First-principles data

When a neutral Sb vacancy in Zr3Ni4Sb2As2 [Fmm2] (33-atom cell) is calculated with DFT (r2SCAN), the average outward breathing displacement of the defect's nearest neighbours is 0.243 Å and the largest atomic shift in the host crystal is 0.455 Å.